Simulation summary

a 4-atom Pd cluster on Si(111), with one CH3 on each top Si atom, lowest form found, unreacted with the surface by r²SCAN+rVV10 (remark: this method missed its lab check; may include a change of the surface itself; an atom lies within the surface; the lowest form lies wholly beneath the top layer; includes a change of depth between the clusters; rests on an intact structure that is metastable against reacting with the surface; the flat form isn't level) => E_detach (one atom to an isolated adatom) 5.95 eV